HSE06 hybrid DFT run on tetragonal iron(II) molybdate (FeMoO4) (space group I4_1md, no. 109) finished: volume = 11 Å³/atom
r2SCAN+U run on triclinic Cu8Sr16O23 (space group P-1, no. 2) finished: largest atomic moment = 0.54 μB, magnetisation = 0.00 T, lead of parallel spins over the best other order = -132 meV per magnetic atom
r2SCAN meta-GGA run on Ti5TaC5 (space group C2/m) finished: formation energy = -0.9 eV/atom
r2SCAN+rVV10 run on trigonal Ta2MnMgSe6 (space group P3, no. 143) (remark: the magnetic order is undecided) finished: magnetic moment = 0.2 μB/atom
r2SCAN meta-GGA run on tetragonal ZnLa2SrO5 (space group P4/ncc, no. 130) finished: volume = 15 Å³/atom
DFT (PBEsol) run on orthorhombic TiU (space group Pmma, no. 51) finished: bulk modulus = 143 GPa
the RPA on the volume (on r2SCAN's orbitals) run on NiTh4N4 (space group I4/mmm) finished: volume by the RPA = 16.66 Å³ per atom
r2SCAN meta-GGA run on trirutile zinc antimonate, (1 0 0) face finished: surface energy = 1.3 J/m2
r2SCAN+U+rVV10 run on triclinic MnAgSbO4F2 (space group P-1, no. 2) (remark: the magnetic order is undecided) finished: largest atomic moment = 2.57 μB, magnetisation = 0.09 T, size of the spin polarisation at Fermi level = 40 %, lead of parallel spins over the best other order = -5 meV per magnetic atom
r2SCAN meta-GGA run on triclinic IrY2O5 (space group P-1, no. 2) finished: magnetisation = 0.00 T, lead of parallel spins over the best other order = -9 meV per magnetic atom
r2SCAN meta-GGA run on tetragonal Ga2ZnGeP4 (space group I-4, no. 82) finished: volume = 20 Å³/atom
r2SCAN+rVV10 run on CoRu2S6 (space group Pnnm) finished: theoretical band gap = 0.0 eV
r2SCAN meta-GGA run on ZrO2 (space group C2/m), (001) surface finished: surface energy = 1.1 J/m2 [experiment: ZrO2 (monoclinic, P21/c): mean surface energy 1.9 J/m² (surface enthalpy, derived from experimental data)]
r2SCAN+rVV10 run on rhombohedral TiGe2N4 (space group R-3, no. 148) finished: formation energy = -0.6 eV/atom
r2SCAN meta-GGA run on tetragonal Nb11O50As9 (space group P-4, no. 81) finished: theoretical band gap = 3.6 eV
r2SCAN meta-GGA run on tetragonal Al4Fe3Ge (space group P4/nmm, no. 129) finished: density = 5.76 g/cm³, energy above competing phases = 72 meV/atom, cohesive energy = 4.18 eV/atom, states at Fermi level = 0.07 per eV per atom